Crystal	Space group	System	Theory	Remark	Lowest stable charge [e]
monoclinic hafnia	P2_1/c, #14	defect pair of a Si substitutional on Hf and an Y substitutional on Hf	HSE	some electrons of Si_Hf–Y_Hf(-3) may be the host's own; shallow levels aren't counted	-3